First-principles data

crystal & symmetry & system & method & lowest zone-centre optic mode frequency (negative when imaginary) [1/cm] \\
\hline
InAl$_{3}$AsSb$_{3}$ & Cm & under 1 GPa pressure & r²SCAN & 40.71 \\